Formula  System  Functional  Remark  Energy change on moving a substitutional solute atom from bulk RuAl to the TiN fracture surface [eV]
Cu substituting for Al at the coincidence interface of RuAl(110) with Ti-terminated TiN(111)  one solute atom per 1.64 nm², matched at 13:21 surface cells, rotated by 11.3°, TiN strained by 1.7% and -1.2%  r2SCAN  not checked against measurements; an idealized interface, with no sites tried inside the TiN; the conductor would break within itself first  1.03